First-principles data

Crystal  System  Method  Remark  Result
Ru2Si contact on Si(110), with Pt segregated at the interface  -  r²SCAN with HSE06 band edges  this method failed its lab check  electron barrier 0.73 eV; hole barrier 0.39 eV
As_Si substitutional impurity at the NiSi2(001)∥Si(001) interface  1.69×10¹⁴ per cm²  DFT (r2SCAN)  the Fermi level reaches a band edge; an idealized interface; this method failed its lab check  electron barrier -0.04 eV; hole barrier 0.82 eV
Mg(0001)/ML InSe  -  r²SCAN+rVV10 with HSE06 band edges  the sheet didn't stay whole; this method failed a lab check: a barrier's change between two contacts, against spectra  electron barrier 0.351 eV; hole barrier 2.061 eV
CoMg gate on a-HfO2  -  DFT (r2SCAN)  a learned potential made the glass; this method failed a lab check: effective work function on HfO₂  effective work function 3.222 eV
largely disordered Ti3Ba gate on a-HfO2, interfacial oxygen 4.5 nm⁻²  -  r²SCAN with HSE06 band edges  a learned potential made the glass; doubtful  hole barrier 4.601 eV
In0.4375Ga0.5625As0.875P0.125–InP heterointerface on a (110) InP substrate  -  HSE06 with spin–orbit coupling  -  electron barrier from the first layer into the second 0.283 eV; hole barrier from the first layer into the second 0.430 eV; theoretical first layer's gap 0.671 eV; theoretical second layer's gap 1.384 eV
Pt3Bi on amorphous ZrO2  -  r²SCAN with HSE06 band edges  a learned potential made the glass; doubtful  hole barrier 3.362 eV
Pb3In gate on a-Al2O3  -  r²SCAN with HSE06 band edges  a learned potential made the glass; doubtful  hole barrier 4.388 eV